First-principles data

compound; system; functional; remark; result
the reaction Al(N(CH3)2)3I* → Al(N(CH3)2)3* + I* on Al-terminated Al3Ta(110); -; rev-vdW-DF2; this method missed its lab check; Ea from the adsorbed reactant 0.60 eV
reaction Al(acac)(CH3)* → Al(CH3)* + acac* on Ru(0001); acac: acetylacetonate; rev-vdW-DF2; this method missed its lab check; Ea from the adsorbed reactant 1.17 eV
the reaction CH3OH* → CH2OH* + H* on Al/Co-terminated CoAl(110); -; RPBE//rev-vdW-DF2; -; "Ea from the adsorbed reactant 0.87 eV; transition-state level on the energy profile, with the gas-phase reactant as zero 0.75 eV"
reaction Rh(C2H4)2(Cp)* → Rh(C2H4)2* + (Cp)* on Al/Rh-terminated RhAl(110); -; RPBE//rev-vdW-DF2; "the saddle is mainly another motion than the bond's breaking; the reactant is unbound in this method, so this means little"; Ea from the adsorbed reactant 1.46 eV
elementary step AlF* → Al* + F* on Al/Ir-terminated IrAl(110); -; rev-vdW-DF2; this method missed its lab check; "Ea from the adsorbed reactant 1.75 eV; transition-state level on the energy profile, with the gas-phase reactant as zero -1.42 eV"
the reaction H2* → 2 H* on Ir(111) precovered with 7.8 CH per nm²; 1.03 nm² cell; RPBE//rev-vdW-DF2; "a stray imaginary mode, so a lower structure may lie near; the saddle is mainly another motion than the bond's breaking"; "Ea from the adsorbed reactant 0.52 eV; transition-state energy relative to the separately adsorbed products 0.80 eV; transition-state level on the energy profile, with the gas-phase reactant as zero 0.45 eV"
AlH2(N(CH3)3)(ads) → AlH(N(CH3)3)(ads) + H(ads) on NiAl(110) (Al/Ni-terminated); -; optB88-vdW//rev-vdW-DF2; the same calculation in rev-vdW-DF2 missed its lab check; Ea from the adsorbed reactant 0.19 eV
reaction TiCp(NH)* → Ti(Cp)* + NH* on N/Ti-terminated TiN(100); -; RPBE//rev-vdW-DF2; the saddle has no imaginary mode on a rigid slab; Ea from the adsorbed reactant 2.21 eV
Rh(CH2CHCH2)(CO)2(ads) → Rh(CH2CHCH)(CO)2(ads) + H(ads) on Si-terminated RhSi(011) (MnP type, axes b < a < c); -; rev-vdW-DF2; "this method missed its lab check; a lower path, on which other bonds change too, may exist"; "Ea from the adsorbed reactant 1.38 eV; transition-state level on the energy profile, with the gas-phase reactant as zero -1.44 eV"
the reaction CH3N(C)CH3* → CH3N(C)CH2* + H* on Rh(111); -; optB88-vdW//rev-vdW-DF2; the same calculation in rev-vdW-DF2 missed its lab check; Ea from the adsorbed reactant 1.30 eV
elementary step SiBr2N(CH3)2* + * → SiBrN(CH3)2* + Br* on TaSi2(10-12) with Si termination; -; rev-vdW-DF2; this method missed its lab check; Ea from the adsorbed reactant 0.38 eV
reaction Ir(Cp)* → Ir(cyclo[CCHCHCHCH])* + H* on Si-terminated IrSi(011) (axes b < a < c); -; r2SCAN+rVV10//rev-vdW-DF2; the same calculation in rev-vdW-DF2 missed its lab check; Ea from the adsorbed reactant 1.74 eV